With rSCAN, we obtain for Ti$_{3}$Nb$_{3}$Al$_{2}$C$_{4}$ (P-3m1, #164) ((0001) plane strained biaxially by -1%) a density of states within about 0.4 eV of the Fermi energy of 0.291 states/eV per atom, a strain-induced change in total energy of 3.531 meV/atom and an average of the two in-plane principal stresses (tension taken as positive) of -4.314 GPa. With GGA-PBEsol, we obtain for Sc2NbVMg4Sb4 (C222) a density of states within about 0.4 eV of the Fermi energy of 0.819 states/eV per atom, a degree of spin polarisation around E$_{F}$ of -1.56 % and a highest spin magnetic moment among all atomic sites of 2.193 Bohr magnetons. With r²SCAN, we obtain for ReFePt$_{2}$ (Pmmm, #47) (in the MnFePt$_{2}$ lattice) a density of states within about 0.4 eV of the Fermi energy of 0.921 states/eV per atom and a highest spin magnetic moment among all atomic sites of 3.117 Bohr magnetons. With optB88-vdW, we obtain for Ta$_{4}$MoS$_{8}$ (P-3m1, #164) a density of states within about 0.4 eV of the Fermi energy of 0.507 states/eV per atom. With LDA, we obtain for Au$_{3}$Cu$_{3}$Sn$_{5}$Bi (P3m1, #156) ((0001) plane strained biaxially by +1.6%) a density of states within about 0.4 eV of the Fermi energy of 0.370 states/eV per atom. Calculations on Mo$_{3}$P (I-42m, #121) (uniaxial strain ∥ [100]: +1.6%) with GGA-PBE yield a density of states within about 0.4 eV of the Fermi energy of 0.695 states/eV per atom. With GGA-PBE, we obtain for HfZr$_{2}$NbO$_{8}$ (P-4m2, #115) (remark: doubtful) a density of states within about 0.4 eV of the Fermi energy of 0.254 states/eV per atom. With GGA-PBEsol, we obtain for Co2Ni2AlSi7 (Fmm2) a density of states within about 0.4 eV of the Fermi energy of 0.266 states/eV per atom. Calculations on HfW$_{2}$CN$_{2}$ (P3m1, #156) (P = 2 GPa) with r²SCAN yield a density of states within about 0.4 eV of the Fermi energy of 0.434 states/eV per atom. With PBE+D3(BJ), we obtain for TaW3S7Te (Cm) a density of states within about 0.4 eV of the Fermi energy of 0.252 states/eV per atom. Calculations on Mo2WTiSe6Te2 (Cm, monoclinic) (-0.5% biaxial strain in the (100) plane) with PBE+D3(BJ) yield a density of states within about 0.4 eV of the Fermi energy of 0.375 states/eV per atom, a strain-induced change in total energy of 0.648 meV/atom and an average of the two in-plane principal stresses (tension taken as positive) of -0.855 GPa. With r2SCAN+rVV10, we obtain for NbMo$_{3}$S$_{8}$ (Imm2, #44) (uniaxial strain ∥ [100]: -2.4%) (remark: doubtful) a density of states within about 0.4 eV of the Fermi energy of 0.231 states/eV per atom. Calculations on ordered Sn$_{0.25}$Si$_{1.25}$Ge$_{0.5}$C (P3m1, #156) with GFN1-xTB (tight binding) yield a density of states within about 0.4 eV of the Fermi energy of 0.105 states/eV per atom. With PW91, we obtain for Mn3Co6Ga2Si (I4/mmm) (+1% biaxial strain in the (001) plane) a density of states within about 0.4 eV of the Fermi energy of 0.466 states/eV per atom, a degree of spin polarisation around E$_{F}$ of 72.87 % and a highest spin magnetic moment among all atomic sites of 2.728 Bohr magnetons. Calculations on ordered Hf$_{0.5}$Ti$_{0.5}$NbO$_{4}$ (Cmm2, #35) with GGA-PBEsol (remark: doubtful) yield a density of states within about 0.4 eV of the Fermi energy of 0.474 states/eV per atom and a degree of spin polarisation around E$_{F}$ of 37.94 %. With LDA, we obtain for KFeF3 (P4/mmm) a density of states within about 0.4 eV of the Fermi energy of 0.662 states/eV per atom and a highest spin magnetic moment among all atomic sites of 3.557 Bohr magnetons. In the lab, KFeF3 (perovskite, Pm-3m) shows an ordered moment of 4.4 μB (for Fe, neutron diffraction). With GGA-PBE, we obtain for HfW2MoO8 (P2/m) a density of states within about 0.4 eV of the Fermi energy of 0.386 states/eV per atom. Calculations on WTa$_{3}$Se$_{4}$Te$_{4}$ (P3m1, #156) (uniaxial strain ∥ [0001]: +1.5%) with LDA (remark: doubtful) yield a density of states within about 0.4 eV of the Fermi energy of 0.604 states/eV per atom. With GGA-PBEsol, we obtain for SrFeCO$_{2}$ (P4/mmm, #123) (treated as non-magnetic) a density of states within about 0.4 eV of the Fermi energy of 0.861 states/eV per atom. With GGA-PBEsol, we obtain for Fe2PtPd (P4/mmm) (spins ferromagnetic) a density of states within about 0.4 eV of the Fermi energy of 0.746 states/eV per atom, a degree of spin polarisation around E$_{F}$ of -44.01 % and a highest spin magnetic moment among all atomic sites of 2.862 Bohr magnetons. Calculations on Fe$_{2}$PBr (P4mm, #99) (alternating spin-up and spin-down (001) planes) with PBE+D3(BJ) yield a density of states within about 0.4 eV of the Fermi energy of 0.748 states/eV per atom, a highest spin magnetic moment among all atomic sites of 2.164 Bohr magnetons and a ΔE relative to the FM-initialized calculation of 17.00 meV per Fe atom. Calculations on ordered Hf$_{0.5}$Zr$_{0.5}$Se$_{1.25}$Te$_{0.75}$ (Pm, #6) ((100) plane strained biaxially by +1.2%) with LDA yield a density of states within about 0.4 eV of the Fermi energy of 0.217 states/eV per atom. Calculations on Hf$_{4}$Ni$_{7}$Ge$_{6}$ (Im-3m, #229) ((001) plane strained biaxially by +1.5%) with LDA yield a density of states within about 0.4 eV of the Fermi energy of 0.735 states/eV per atom. With LDA, we obtain for NbSi$_{3}$C$_{2}$Ge$_{2}$ (P3m1, #156) (P = 4 GPa) a density of states within about 0.4 eV of the Fermi energy of 0.369 states/eV per atom.